r²SCAN+rVV10 with HSE06 band edges gives BiITe/W₀.₂₅Mo₀.₇₅Te₂ bilayer (remark: this method failed a lab check: barrier for holes) an E_v(W0.25Mo0.75Te2) - E_v(BiITe) of 0.758 eV.

r²SCAN+rVV10 with HSE06 band edges predicts that MgCl2 on GaTe (remark: this method failed a lab check: barrier for holes) has an E_v(GaTe) - E_v(MgCl₂) of 3.64 eV.

r²SCAN+rVV10 with HSE06 band edges predicts that HfS₂/W₀.₅Mo₀.₅Se₂ bilayer (remark: this method failed a lab check: barrier for holes) has an E_v(W0.5Mo0.5Se2) - E_v(HfS2) of 1.40 eV.

r²SCAN+rVV10 with HSE06 band edges predicts that PbI₂/W₀.₅Mo₀.₅Te₂ bilayer (remark: this method failed a lab check: barrier for holes) has an E_v(W0.5Mo0.5Te2) - E_v(PbI2) of 1.88 eV.